{"compound": "bare (-111) surface of monoclinic HfO2", "system": "surface Hf atom (bonded to 6 O, and to Cl of the adsorbate; 1.4 Å below the adsorbate-free surface's top heavy atom) beside intact adsorbed Cl2, adsorbed at an areal density of 0.76/nm²", "method": "r2SCAN ΔSCF on r2SCAN+rVV10 geometries", "remark": "its lab check passed, but had no case like this; its calibration, in a metal, may not carry over; at best metastable, as a reacted form is lower; less sure for a transition metal in a compound", "EB(Hf 4f7/2) (adsorbate-free surface E_vac = 0, calibrated to one experimental line) [eV]": 21.62}